| crystal | system | theory | remark | result |
|---|---|---|---|---|
| Mo in place of one Ti atom 0.8 Å below the Si/Ti-terminated TiSi(210) surface | axes b < c < a | rev-vdW-DF2 | this method missed its lab check on pure metals | substitution energy (Mo taken from solid Mo, Ti returned to solid Ti) 0.75 eV; segregation energy (from the like site 5.1 Å deep, negative if this site is favored) -0.20 eV |
| single Nb_Si defect 1.5 Å beneath the Si-terminated IrSi(011) surface | shortest axis b, longest axis c | rev-vdW-DF2 | this method missed its lab check on pure metals; a whole plane shifted sideways, so it may depend on the slab's size; reference state: a whole plane shifted sideways, so it may depend on the slab's size | segregation energy (from the like site 4.5 Å deep, negative if this site is favored) 0.07 eV |
| initially adsorbate-free anatase TiO2(001) with 3.1 × 10¹⁴ O atoms/cm² replaced, 2 Cl for each O | lateral cell area of 1.28 nm² | r²SCAN+rVV10 | a rebuilt layer, which a real surface needn't reach; the starting surface has a lower form | shift of the vacuum level from the unmodified surface (against the potential deep in the slab) 1.29 eV |
| OH2 on S's site in free-standing monolayer 2H-MoS2 | - | rev-vdW-DF2 | the same atoms are lower as another defect; such values missed their lab check | transition level above valence band (0/-1) 2.08 eV; transition level below conduction band (0/-1) -0.35 eV; transition level relative to the vacuum level (0/-1) -4.08 eV |